[r2SCAN] Heusler FeCo2Ga, Nb_Fe defect, 1/8 substitution: total spin magnetic moment of the cell = 37.46 μB, maximum spin magnetic moment on a single atom = 3.008 μB
[rev-vdW-DF2] GeNO2 in Pm, As_Ge defect (site 2 of 2), 1/8 substitution: total spin magnetic moment of the cell = 1 μB, maximum spin magnetic moment on a single atom = 0.209 μB
[PBEsol] wurtz-stannite Ag2CdGeS4, Bi_Cd defect, 1/4 substitution (remark: doubtful: the moment doesn't fit the electron count, so bands are partly filled on this k-mesh): total spin magnetic moment of the cell = 0.800 μB, maximum spin magnetic moment on a single atom = 0.160 μB
[r2SCAN] fergusonite YNbO4 in C2/c, Ni substituting for Nb, 1 in 4: total spin magnetic moment of the cell = 1 μB, maximum spin magnetic moment on a single atom = 0.321 μB
[r2SCAN] SnSi2N4 in Pm, Sb_Si defect (site 3 of 4), 1/8 substitution: total spin magnetic moment of the cell = 0.999 μB, maximum spin magnetic moment on a single atom = 0.325 μB
[PBEsol] Cs2AgIrCl6 in Fm-3m, v_Cs^{0} defect, calculated in a cell of 30 atoms: total spin magnetic moment of the cell = 1 μB, maximum spin magnetic moment on a single atom = 0.241 μB
[r2SCAN] SiGe2N4 in P21/m, B_Ge defect (site 2 of 2), 1/8 substitution (remark: doubtful: the moment doesn't fit the electron count, so bands are partly filled on this k-mesh): total spin magnetic moment of the cell = 0.874 μB, maximum spin magnetic moment on a single atom = 0.264 μB
[HSE06] Al6As5Sb in C222, v_As^{0} defect (site 2 of 3), calculated in a cell of 24 atoms (remark: doubtful): total spin magnetic moment of the cell = 0.251 μB, maximum spin magnetic moment on a single atom = 0.022 μB